* InAlP2 (P-4m2) doped with magnesium to 6.8×10²⁰ cm⁻³ (6.25% of the aluminum sites), ordered alloy, periodic array of neutral dopants, at the undoped r2SCAN lattice, no spin-orbit coupling: LAK on r²SCAN geometries (remark: the same calculation in HSE06 missed its lab check) computed change in the gap between the host-like VBM and CBM on doping 0.004 eV
* In2O3 (Ia-3) with Nb on 1.56% of the In sites (4.8×10²⁰ cm⁻³), periodic array of neutral dopants, site beside 6 O, at the undoped r2SCAN lattice, site symmetry 2, no spin-orbit coupling: TASK on r²SCAN geometries (remark: the same calculation in HSE06 missed its lab check) computed change in the gap between the host-like VBM and CBM on doping 0.001 eV
* α-Ga2O3 (R-3c) with Sb on 1.56% of the Ga sites (6.5×10²⁰ cm⁻³), periodic array of neutral dopants, at the undoped r2SCAN lattice, no spin-orbit coupling: TASK on r²SCAN geometries (remark: not checked against measurements; other states lie between the host-like edges) computed change in the gap between the host-like VBM and CBM on doping 0.180 eV
* α-Ga2O3 (R-3c) with Si on 1.56% of the Ga sites (6.5×10²⁰ cm⁻³), periodic array of neutral dopants, at the undoped r2SCAN lattice, no spin-orbit coupling: TASK on r²SCAN geometries (remark: the same calculation in HSE06 missed its lab check) computed change in the gap between the host-like VBM and CBM on doping -0.038 eV